DFT results

| crystal | symmetry | functional | unscreened Drude plasma frequency ħω_p [eV] | minimum unscreened plasma energy over polarizations [eV] | first (lowest) plasmon energy [eV] | solar absorptance at zero transmittance [%] | VLT (10 nm film) [%] | spectral width of the hyperbolic regime [eV] |
|---|---|---|---|---|---|---|---|---|
| monoclinic La3SbPO | P2_1/m | r2SCAN+rVV10 | 2.15 | 1.72 | 12.15 | 70 | 52 | 0.00 |